1. monoclinic ordered AgGaSe$_{1.5}$S$_{0.5}$ in C2, monoclinic: r2SCAN one-dimensional rms displacement of Ag atoms at 298 K 0.179 Å, one-dimensional rms displacement of Ga atoms at 298 K 0.111 Å, one-dimensional rms displacement of Se atoms at 298 K 0.118 Å, one-dimensional rms displacement of S atoms at 298 K 0.119 Å
2. tavorite-type lithium iron sulfate fluoride, evaluated at temperature T = 300 K: r2SCAN+U phononic part of the thermal conductivity 2.5 W m-1 K-1, lattice thermal conductivity κ$_{pure}$ of isotopically pure material 2.5 W m-1 K-1, lattice thermal conductivity at a grain size of 100 nm 2.2 W m-1 K-1, phonon thermal diffusivity D$_{ph}$ 1.0 mm²/s
3. CuAu-ordered copper indium selenide, hole carriers: HSE06 with spin–orbit coupling Seebeck coefficient S at T = 900 K and doping concentration 1e+18 cm⁻³ 120 μV K⁻¹, Seebeck coefficient S at T = 900 K and doping concentration 1e+19 cm⁻³ 470 μV K⁻¹, Seebeck coefficient S at T = 900 K and doping concentration 1e+20 cm⁻³ 294 μV K⁻¹, Seebeck coefficient S at T = 900 K and doping concentration 1e+21 cm⁻³ 138 μV K⁻¹
4. cubic HfRh$_3$B in Pm$\bar{3}$m, cubic, hole carriers: HSE06 with spin–orbit coupling Seebeck coefficient S at T = 300 K and doping concentration 1e+18 cm⁻³ 15 μV K⁻¹, Seebeck coefficient S at T = 300 K and doping concentration 1e+19 cm⁻³ 234 μV K⁻¹, Seebeck coefficient S at T = 300 K and doping concentration 1e+20 cm⁻³ 240 μV K⁻¹, Seebeck coefficient S at T = 300 K and doping concentration 1e+21 cm⁻³ 73 μV K⁻¹